Computed values

gaseous Ir(C2H4)(SiH3)2(acac) (acac: acetylacetonate) was studied in ωB97X-D3(BJ), where its dipole moment equals 4.86 D.

Within r²SCAN+rVV10, the etch step (*O)(*Si)(*SiCl)SiCl + Cl2(g) → (*Si)(*SiCl)SiCl2 + *OCl (Cl2 breaking the Si-O back bond; O inserted in one of its back bonds) on Si(100)-(2×1), with one Cl on each dimer atom (1.18 nm² cell) is found to have a length of the new silicon–chlorine bond in the reaction product of 2.08 Å and a length of the new oxygen–chlorine bond in the reaction product of 1.75 Å.

Within HSE06 on r²SCAN geometries, an O atom (neighbours In at 2.01 Å (which has 5 O), In at 2.07 Å (5 O), In at 2.08 Å (6 O); 2.83 Å from the defect) at an O vacancy (charge 0; the missing O was bonded to 3 In; nearest metals In at 1.7 Å, In at 1.8 Å, In at 2.2 Å, In at 3.2 Å and Ga at 3.6 Å) in amorphous multicomponent oxide with In, Ga and Zn cations in a mole ratio of 3:1:1 (remark: such values missed their lab check; a learned potential made the glass) is found to have a ¹⁷O NMR quadrupolar coupling parameter C_Q of 4.84 MHz and a η_Q of 0.74.

Within a collision-limit estimate on ωB97M-V//PBE0-D3(BJ), the gas-phase reaction SiF3(hfac) → SiF3 + hfac (hfac: hexafluoroacetylacetonato) (remark: not checked against measurements) is found to have an upper-limit estimate of log10(k_∞ / s⁻¹) at T = 200 °C of -29.6, an upper-limit estimate of log10(k_∞ / s⁻¹) at T = 300 °C of -20.8 and an upper-limit estimate of log10(k_∞ / s⁻¹) at T = 400 °C of -14.6.

Within HISS, an O vacancy with 2 N in place of 2 O beside it near the interface of amorphous Al2O3 on amorphous InGaZnO4 (2.4 Å into the amorphous InGaZnO4 from interface 1) (remark: one site in one model; a metastable level in HSE06; a nearby site is lower; a lower state of another sort isn't counted; the defect moves or rebonds away from this site; includes a wider rearrangement of the stack; the same calculation in HSE06 missed its lab check) is found to have a trap energy E_T − E_V for the +1/0 transition, with respect to the a-InGaZnO₄ valence band of 1.62 eV.

A Zn atom (bonded to 4 O; 3.36 Å from the defect) at an O vacancy holding one H (charge +1; as H on metal; the missing O was bonded to 1 In and 3 Zn; nearest metals Zn at 1.9 Å, In at 1.9 Å, Zn at 2.0 Å, Zn at 3.1 Å and Zn at 3.2 Å) in amorphous InGaZnO4 of low density (4.75 g/cm³) was studied in r²SCAN (remark: such values missed their lab check; a learned potential made the glass), where its ⁶⁷Zn quadrupole coupling constant (C_Q) equals -22.3 MHz and its η_Q equals 0.55.

Within r²SCAN+rVV10//rev-vdW-DF2, a (111)-oriented Rh₂Si surface (Pnma, #62) (outer planes as cut: Si/Si/Rh/Rh at depths of 0.0/0.2/0.8/1.0 Å, axes: 5.5 × 3.9 × 7.4 Å) (remark: not checked against measurements) is found to have a WF of 4.98 eV.

Within B2GP-PLYP-D3(BJ)//ωB97X-D3(BJ), the gas-phase dissociative ionization e⁻ + SiClBr → SiBr⁺ + Cl + 2 e⁻ (remark: not checked against measurements) is found to have a thermodynamic energy threshold E_thr at 0 K of 11.56 eV.